Calculated properties

| Compound | Case | Theory | Remark | IR intensity per cell with the field normal to the surface [km/mol] |
|---|---|---|---|---|
| bare Si(001) slab with the (2×1) reconstruction | band of the Si-H stretch of SiH bonded to three Si (one mode per cell) at the reacting site after the step NH3(g) → NH2* + H* (at the two atoms of one dimer (bare Si and bare Si)), simulation cell of 2.4 nm² | r2SCAN+rVV10 | not checked against measurements; this method's intensities are noisy on Si and Ge, and weak ones by twofold or more; the product may have lower forms | 14 |